Simulation summary

r²SCAN+rVV10 predicts that W3 cluster adsorbed on clean AlN(10$\bar{1}$0) (before reaction with the surface) (remark: this method missed its lab check) has an energy of the heaped or upright form less the flat-lying form of 1.38 eV. harmonic transition-state theory on optB88-vdW//rev-vdW-DF2 gives the reaction Ta(NH3)* → Ta* + NH3* on N-terminated ε-TaN(10-11) (remark: the same calculation in rev-vdW-DF2 missed its lab check on barriers) a log10 of the forward rate constant in s⁻¹ at 200 °C of 0.7, a log10 of the forward rate constant in s⁻¹ at 300 °C of 2.6, a log10 of the forward rate constant in s⁻¹ at 400 °C of 4.0 and a log10 of the reverse rate constant in s⁻¹ at 300 °C, per site at unit coverages of 2.9. r²SCAN-D4/SMD//B3LYP-D4 gives the aqueous cleavage of the Si-O bond of Si(OH)3-OB(OH)3⁻ (a cluster model of borosilicate glass) by HF (3 further explicit waters, etchant at 1 mol/L, an alternative to the lowest path found, associative path) (remark: this method missed its lab check) an overall free-energy barrier ΔG‡ (25 °C, largest climb from the reactants or any earlier minimum) of 60.4 kJ/mol. PBEsol predicts that the (103)[010] symmetric tilt grain boundary in θ-CuAl2 (remark: not checked against measurements; sensitive to the k-points) has a grain boundary energy per unit area of 0.444 J m⁻². HSE06 gives interstitial H in amorphous Ga-Zn oxide (Ga:Zn = 5:1) (mean over 10 sites with 1 Ga + 1 Zn around the site) (remark: a learned potential made the glass; not checked against measurements) a lowest elementary-step barrier for H leaving a metal to become a hydroxyl, charge -1 of 1.32 eV. r2SCAN gives an O atom (bonded to 1 Ga and 3 Zn; 3.40 Å from the defect) at interstitial H (charge -1; as a hydroxyl; nearest metals Zn at 2.3 Å, Zn at 2.4 Å, Ga at 2.6 Å, Ga at 2.6 Å and Ga at 2.9 Å) in non-crystalline Ga-Zn oxide of metal composition Ga:Zn = 1:2 (remark: not checked against measurements; a learned potential made the glass; metals trap two of the electrons, and in HSE06 such forms are almost never as stable as charge +1; without the cell's charged background, about 0.2 eV higher per unit of positive charge; with the core hole its sign may differ) an O 1s BE shift (initial state only) vs. mean O BE of the defect-free film of 0.47 eV and an initial-state O 1s core-level shift (CLS) from the same atom's binding energy in the pristine structure of 0.22 eV. PBE0-D3(BJ)//ωB97X-D3(BJ) predicts that the gas-phase dissociation AlH2Et → AlHEt + H (remark: not checked against measurements) has a bond dissociation energy at 0 K of 3.38 eV. r²SCAN+rVV10 gives an isolated slab with 3 metal-atom layers built from bulk ferroelectric Pca21 HfO$_{2}$ in the (111) orientation (polar direction c, O → 2 F exchanges at a density of 4 per 45 Å² per surface, face signs follow the as-cut polarization) (remark: not checked against measurements; the film left that phase as it relaxed, and what it became depends on the search) an effective coordination number (ECoN) of cation layer 1 from the positive polar face of 6.7, an effective coordination number (ECoN) of cation layer 2 from the positive polar face of 6.5 and an effective coordination number (ECoN) of cation layer 3 from the positive polar face of 6.3. B2GP-PLYP-D3(BJ)//ωB97X-D3(BJ) predicts that gaseous ZrCpH2⁻ (triplet, anion of: (cyclopentadienyl)dihydridozirconium) (remark: the singlet is spin-contaminated, so the true gap may differ much) has an electronic energy of the singlet state with respect to the triplet state of 0.13 eV. LAK on r²SCAN geometries gives an In atom (bonded to 5 O; 3.81 Å from the defect) at an O vacancy (charge +2; the missing O was bonded to 2 In, 1 Ga and 1 Zn; nearest metals Zn at 2.1 Å, In at 2.4 Å, Ga at 2.5 Å, In at 2.7 Å and Zn at 3.3 Å) in amorphous In-Ga-Zn oxide (In:Ga:Zn = 3:1:1) (remark: such values missed their lab check, which had only other elements; a learned potential made the glass; includes a lasting rearrangement of the glass) a ¹¹⁵In NQCC (C_Q) of 149 MHz. optB88-vdW//r²SCAN+rVV10 gives the reaction C5H13O3Si* + H* → C5H14O3Si at a full inhibitor layer of trimethoxy(propyl)silane (bound by Si(nPr)(OMe)3 + H* → SiC5H13O2* + CH4O; 2.8 per nm²) on amorphous SiO$_{2}$ with 4.1 OH per 100 Å² of surface (1.45 nm² periodic slab model) (remark: r2SCAN+rVV10 missed its lab check on layers' densities and losses; a higher saddle may lie on the way; one patch of a glass that a learned potential made; the slab has a lower form) a reaction barrier of 3.46 eV. PBE0-D3(BJ)//ωB97X-D3(BJ) predicts that the gas-phase dissociation dmbd → CH3C(CH2)C(CH2)2 + H (parent molecule: 2,3-dimethyl-1,3-butadiene) (remark: not checked against measurements) has a bond dissociation energy at 0 K of 3.68 eV.